{"compound": "CaLaSi₂", "space_group": "Amm2, #38", "method": "hybrid DFT (HSE06)", "DOS within ~0.2 eV of EF [states/eV per atom]": 0.522, "average Fermi velocity [10⁵ m/s]": 3.563, "Voigt–Reuss–Hill shear modulus [GPa]": 45.76, "polycrystalline Young's modulus (Hill) [GPa]": 111.3, "Poisson's ratio (Voigt–Reuss–Hill average)": 0.216, "polycrystalline longitudinal elastic wave velocity vl [km s⁻¹]": 5.639}
{"compound": "TaWGeSi₃", "space_group": "P4mm, #99", "system": "+1.6% biaxial strain in the (100) plane", "method": "rev-vdW-DF2", "DOS within ~0.2 eV of EF [states/eV per atom]": 0.241}
{"compound": "LuTi₂Ga₄", "space_group": "I4/mmm, #139", "system": "+2.4% uniaxial strain along [001]", "method": "DFT (r2SCAN)", "DOS within ~0.2 eV of EF [states/eV per atom]": 0.742, "strain-induced change in total energy [meV atom⁻¹]": 4.397, "uniaxial stress (+ tensile, − compressive) [GPa]": 3.357}
{"compound": "CuAlO₂", "space_group": "I-42d, #122", "method": "r2SCAN+D3(BJ)-ATM", "DOS within ~0.2 eV of EF [states/eV per atom]": 0.415}
{"compound": "NiAg5", "space_group": "Cmmm", "method": "DFT-LDA", "DOS within ~0.2 eV of EF [states/eV per atom]": 0.399}
{"compound": "VNiSi", "space_group": "Imma", "method": "hybrid DFT (HSE06)", "DOS within ~0.2 eV of EF [states/eV per atom]": 0.480, "Voigt–Reuss–Hill shear modulus [GPa]": 141.8, "polycrystalline Young's modulus (Hill) [GPa]": 353.4, "Poisson's ratio (Voigt–Reuss–Hill average)": 0.246, "polycrystalline longitudinal elastic wave velocity vl [km s⁻¹]": 7.972, "transverse wave speed cT in a polycrystalline solid [km s⁻¹]": 4.627}
{"compound": "ScNiRhSi₂", "space_group": "I-4m2, #119", "method": "AM05", "DOS within ~0.2 eV of EF [states/eV per atom]": 0.597}
{"compound": "Ti₅Ru", "space_group": "P4/mmm, #123", "method": "DFT (r2SCAN)", "DOS within ~0.2 eV of EF [states/eV per atom]": 1.264, "free-carrier plasma energy averaged over all directions [eV]": 4.513, "ωp (basal plane) [eV]": 5.063, "unscreened plasma frequency along c [eV]": 3.136, "orientation-averaged ρλ product [10⁻¹⁶ Ω m²]": 8.200, "ρ0λ within the basal plane [10⁻¹⁶ Ω m²]": 6.475}
{"compound": "Ag₂GeSe₂Te", "space_group": "Imm2, #44", "method": "DFT (PBEsol)", "DOS within ~0.2 eV of EF [states/eV per atom]": 0.099, "Voigt–Reuss–Hill shear modulus [GPa]": 14.37, "polycrystalline Young's modulus (Hill) [GPa]": 39.58, "Poisson's ratio (Voigt–Reuss–Hill average)": 0.377, "polycrystalline longitudinal elastic wave velocity vl [km s⁻¹]": 3.502, "transverse wave speed cT in a polycrystalline solid [km s⁻¹]": 1.555}
{"compound": "Y2CuAgSn", "space_group": "Amm2", "system": "at 6 GPa", "method": "vdW-DF3-opt2", "DOS within ~0.2 eV of EF [states/eV per atom]": 0.693}
{"compound": "IrPdGe", "space_group": "P-62m, #189", "method": "DFT (PBEsol)", "DOS within ~0.2 eV of EF [states/eV per atom]": 0.656, "Voigt–Reuss–Hill shear modulus [GPa]": 52.65, "polycrystalline Young's modulus (Hill) [GPa]": 146.2, "elastic stiffness constant C11 [GPa]": 300.6, "elastic stiffness constant C12 [GPa]": 223.0, "elastic stiffness constant C13 [GPa]": 176.5}
{"compound": "YPd₂B₂C", "space_group": "I4/mmm, #139", "method": "hybrid DFT (HSE06)", "DOS within ~0.2 eV of EF [states/eV per atom]": 0.385}